{"compound": "Ge(100)-(2×1), with one H on each dimer atom", "system": "band of the symmetric Hf-N stretch of N bonded to two C and Hf (mixed with the rock of CH3 bonded to N; one mode per cell) at the reacting site after the step Ge-H* + Hf(NMe2)4 → Ge-Hf(NMe2)3* + HNMe2, 1.3 nm² cell", "method": "r2SCAN+rVV10", "remark": "the product may have lower forms", "harm. freq. [cm⁻¹]": 541, "harmonic freq. (deuterated, H → D) [cm⁻¹]": 480}
{"compound": "otherwise H-passivated Si(001)-(2×1) surface", "system": "gain peak (mostly the symmetric Si-H stretch of SiH2 bonded to Cl and Sn) in the infrared difference spectrum (after less before, reacting groups only, field normal to the surface, 20 cm-1 line width) of the step SiH2Cl2(g) → SiH2Cl* + Cl* (at the two atoms of one dimer (bare Si and bare Sn)), 2.4 nm² per periodic cell", "method": "r2SCAN+rVV10", "remark": "the product may have lower forms", "harm. freq. [cm⁻¹]": 2209}
{"compound": "hydroxylated rutile SnO2(110), with 4.7 terminal OH and 4.7 bridging OH per nm²", "system": "band of the Sn-O stretch of OH bonded to Sn (mixed with the torsion of OH bonded to Sn; 6 modes per cell), 1.3 nm² per periodic cell", "method": "PBEsol", "remark": "such values missed their lab check in r2SCAN+rVV10", "intensity-weighted harmonic frequency ΣI_iω_i/ΣI_i [cm⁻¹]": 505}
{"compound": "amorphous SiO2 with a surface OH density of 4.1 nm⁻²", "system": "gain peak (mostly the O-H stretch of weakly hydrogen-bonded OH bonded to Si; the higher in wavenumber of 2 such) in the infrared difference spectrum (after less before, reacting groups only, field normal to the surface, 20 cm-1 line width) of the step O-H* + HfCl4 → O-HfCl3* + HCl, 1.5 nm² per periodic cell", "method": "r2SCAN+rVV10", "remark": "such values missed their lab check in r2SCAN+rVV10; one small patch, and a learned potential made the glass; the product may have lower forms", "harm. freq. [cm⁻¹]": 3747}
{"compound": "hydroxyl-terminated α-Al2O3(0001) (15.3 μ-OH/nm²)", "system": "band of the umbrella of CH3 bonded to N (2 modes per cell) at the reacting site after the step O-H* + SiMe2(NMe2)2 → O-SiMe2(NMe2)* + HNMe2, 1.4 nm² per periodic cell", "method": "r2SCAN+rVV10", "remark": "such values missed their lab check in r2SCAN+rVV10; the product may have lower forms", "intensity-weighted harmonic frequency ΣI_iω_i/ΣI_i [cm⁻¹]": 1434, "harmonic freq. (deuterated, H → D) [cm⁻¹]": 1076}
{"compound": "β-Si3N4", "space_group": "P63/m", "system": "C on Si's site next to interstitial H, charge -3, C1 symmetry, local vibrational mode: the 2nd highest of 3 found about its light atoms, a bend or wag of H across its bond to C", "method": "PBEsol at r2SCAN's lattice", "remark": "further local modes may be missing", "harm. freq. [cm⁻¹]": 1355}
{"compound": "monoclinic HfO2", "system": "H(i)-Ba(Hf) pair, charge -3, C1 symmetry, local vibrational mode: the 3rd highest of 3", "method": "r2SCAN", "remark": "may depend on the cell's size and k-points", "harm. freq. [cm⁻¹]": 972, "harmonic frequency ω with an O atom 2.28 Å away from the defect's H labeled as ¹⁸O instead of ¹⁶O [cm⁻¹]": 968}
{"compound": "gaseous RuOI", "system": "name: iodooxoruthenium", "method": "ωB97X-D3(BJ)", "remark": "a ground state's spin is unsure", "harmonic wave number ν̃ of vibration 1 of 3 in order of increasing energy [cm⁻¹]": 128, "harmonic wave number ν̃ of vibration 2 of 3 in order of increasing energy [cm⁻¹]": 251, "harmonic wave number ν̃ of vibration 3 of 3 in order of increasing energy [cm⁻¹]": 1016}
{"compound": "gaseous IrCl3", "system": "name: iridium trichloride", "method": "ωB97X-D3(BJ)", "harmonic wave number ν̃ of vibration 1 of 6 in order of increasing energy [cm⁻¹]": 97, "harmonic wave number ν̃ of vibration 2 of 6 in order of increasing energy [cm⁻¹]": 102, "harmonic wave number ν̃ of vibration 3 of 6 in order of increasing energy [cm⁻¹]": 115, "harmonic wave number ν̃ of vibration 4 of 6 in order of increasing energy [cm⁻¹]": 412, "harmonic wave number ν̃ of vibration 5 of 6 in order of increasing energy [cm⁻¹]": 423, "harmonic wave number ν̃ of vibration 6 of 6 in order of increasing energy [cm⁻¹]": 431}
{"compound": "hydroxylated bixbyite In2O3(111) slab carrying 3.4 bridge-bonded OH per nm²", "system": "band of the O-H stretch of weakly hydrogen-bonded OH bonded to three In (the higher in wavenumber of 2 such; one mode per cell) at the reacting site after the step O-H* + HfCl4 → O-HfCl3* + HCl, 1.8 nm² per periodic cell", "method": "rev-vdW-DF2", "remark": "such values missed their lab check in r2SCAN+rVV10; noisy force constants; the product may have lower forms", "harm. freq. [cm⁻¹]": 3502}
{"compound": "4H-SiC", "system": "H(i)-Sc(Si) pair, 4H polytype, charge 0, Cs symmetry, local vibrational mode: the 3rd highest of 4, a bend or wag of H across its bond to C", "method": "PBEsol at r2SCAN's lattice", "remark": "may lie within the host's longitudinal optical band", "harm. freq. [cm⁻¹]": 954}